Simulation summary

When Sr₂AuAg (P4/mmm) is calculated with r²SCAN, the mean density of states in a window of roughly ±0.2 eV centred on EF is 0.694 states/eV per atom, the mean magnitude of the group velocity on the Fermi surface is 5.493 10⁵ m/s, the orientationally averaged unscreened plasma frequency is 5.490 eV, the Drude ħω_p (ab-plane component) is 5.422 eV, the Drude plasma frequency for light polarized along c is 5.625 eV and the bulk resistivity × MFP, directional mean is 12.03 10⁻¹⁶ Ω m².
When SnSbAs2 (Cm) is calculated with HISS, the mean density of states in a window of roughly ±0.2 eV centred on EF is 0.374 states/eV per atom and the mean magnitude of the group velocity on the Fermi surface is 10.74 10⁵ m/s.
When CaMgSi₂Al (I4̄m2) (cell parameters taken from CaMgGa₂Al) is calculated with HSE06, the mean density of states in a window of roughly ±0.2 eV centred on EF is 0.320 states/eV per atom.
When RbNaIn₂Si₂ (P4mm) (cell parameters taken from KNaIn₂Si₂) is calculated with GAM, the mean density of states in a window of roughly ±0.2 eV centred on EF is 0.161 states/eV per atom.